Calculated properties

an isolated TiO$_{2}$(101) slab of 4 cation layers cleaved from bulk anatase (I41/amd) (2×1 cell of area 39 Å², 2 O added to each side in a peroxo configuration) was studied in PBEsol on r2SCAN+rVV10 geometries (remark: not checked against measurements; these methods wrongly put other TiO2 phases below rutile), where its excess energy over bulk rutile (space group P42/mnm) and isolated O$_{2}$ at 0 K equals 237.0 meV per cation and its parent-crystal energy referenced to the bulk P42/mnm rutile phase equals -63.4 meV per cation.